Computed values

| Crystal | Space group | System | Functional | Strain energy [meV per atom] | Average in-plane stress (σxx + σyy)/2 (tensile > 0) [GPa] |
|---|---|---|---|---|---|
| ZnPo | P63mc | +3% biaxial strain in the (0001) plane, other dimensions held | r²SCAN+SOC | 15.30 | 2.368 |